## amorphous Si$_{2}$N$_{2}$O terminated with 1.7 NH$_{2}$, 3.4 OH and 3.4 NH per nm², O atom (in CH3O3S, which has no bond to the surface; bonded to S; accepting an H bond from N, accepting an H bond from O; one of 3 alike) of reacted MeSO3H (split into CH3O3S (with no bond to the surface) and H (on N)), coverage 0.85 per nm²
r2SCAN+rVV10 results
remark: one small patch, and a learned potential made the glass; the surface is metastable, as it has a lower form; other products may be lower
bond length O-S: 1.47 Å
hydrogen-bond length from H to its acceptor (accepted from O): 1.68 Å
hydrogen-bond length from H to its acceptor (accepted from N): 2.04 Å
height above the adsorbate-free surface's top heavy atom: 0.6 Å